At the DFT-PBEsol level, ordered Cs0.5Rb0.5MgBi (space group No. 99) shows an atomic volume of 36 Å³/atom.